Computed values

tetragonal Ho₄Co₃Ga₁₆ in P4/mmm
functional: DFT-r2SCAN
resistivity times mean free path along worst axis: 97.4 ×10⁻¹⁶ Ω m²

monoclinic Ca₃Ag₂Au₄ in C2/m
functional: DFT-r2SCAN
resistivity times mean free path along worst axis: 24.6 ×10⁻¹⁶ Ω m²

tetragonal Sr₂Pd₃AuSi₄ in P4̄m2
functional: DFT-r2SCAN
resistivity times mean free path along worst axis: 16.0 ×10⁻¹⁶ Ω m²

tetragonal LaSc₃Ag₄ in P4/mmm
functional: DFT-r2SCAN
resistivity times mean free path along worst axis: 16.4 ×10⁻¹⁶ Ω m²

HfRhPt in P63/mmc
functional: DFT-r2SCAN
resistivity times mean free path along worst axis: 18.1 ×10⁻¹⁶ Ω m²

Ti4Mo2Ga3C3 in C2/c
functional: DFT-r2SCAN
resistivity times mean free path along worst axis: 51.6 ×10⁻¹⁶ Ω m²

orthorhombic Ta₃V₃Rh₂ in Pmm2
functional: DFT-r2SCAN
resistivity times mean free path along worst axis: 17.0 ×10⁻¹⁶ Ω m²

tetragonal Nb₃Mo₂ in I4/mmm
functional: DFT-r2SCAN
resistivity times mean free path along worst axis: 9.31 ×10⁻¹⁶ Ω m²

trigonal LaSc₂P₃ in P3̄m1
functional: DFT-r2SCAN
resistivity times mean free path along worst axis: 72.7 ×10⁻¹⁶ Ω m²

LaCo2Al in P63/mmc
functional: DFT-r2SCAN
resistivity times mean free path along worst axis: 20.6 ×10⁻¹⁶ Ω m²
spin polarisation of current: 27 %

orthorhombic Sc₆Pt₅In in Cmmm
functional: DFT-r2SCAN
resistivity times mean free path along worst axis: 14.0 ×10⁻¹⁶ Ω m²

orthorhombic Ti₃InC in Cmcm
functional: DFT-r2SCAN
resistivity times mean free path along worst axis: 39.4 ×10⁻¹⁶ Ω m²